Calculated properties

NaO$_4$RbSe (I-4)
functional: MS-B86bl
m$_e$*: 0.71 mₑ

Li3InAl2Te6 (I-4)
functional: MVS
m$_e$*: 0.62 mₑ

Cl$_6$LuRb$_3$ (R-3)
functional: DFT-PBEsol
m$_e$*: 0.44 mₑ

AuNO3 (R-3c)
functional: DFT-PBEsol
m$_e$*: 0.75 mₑ

CsKRb$_2$Te$_2$ (P-3m1)
functional: DFT-PBEsol
m$_e$*: 0.23 mₑ

AlGaTe$_3$ (Cc)
functional: DFT-PBEsol
remark: doubtful
m$_e$*: 0.47 mₑ

calcium monoaluminate (Fd-3m)
functional: DFT-PBEsol
m$_e$*: 0.36 mₑ

PbS$_4$Sr$_2$ (P2$_1$/m)
functional: r2SCAN+rVV10
m$_e$*: 0.44 mₑ

BeP$_4$PbSnZn (I-4)
functional: hybrid DFT (HSE06)
remark: doubtful
m$_e$*: 0.32 mₑ

Al$_3$As$_2$Sb (P3m1)
functional: DFT (LDA)
m$_e$*: 0.19 mₑ

Ba$_2$CuFO$_2$ (R-3m)
functional: TASK
m$_e$*: 1.12 mₑ

GaInSe$_2$ (Cc)
functional: DFT (r2SCAN)
remark: doubtful
m$_e$*: 0.26 mₑ

As$_4$BeCdSn$_2$ (I-4)
functional: hybrid DFT (HSE06)
m$_e$*: 0.06 mₑ

SnSi3Ge2N8 (Pm)
functional: HSEsol+SOC
m$_e$*: 0.37 mₑ

S$_3$Se$_3$TiZr$_2$ (P1)
functional: r2SCAN+D3(BJ)
remark: doubtful
m$_e$*: 0.58 mₑ

HSeTl (P-1)
functional: rVV10
m$_e$*: 0.24 mₑ